First-principles data

trigonal LiInTe2(11-20) surface (space group P3m1), 4.5 Å thick
functional: HSE06+D3(BJ)
conduction band minimum below the vacuum level: 3.40 eV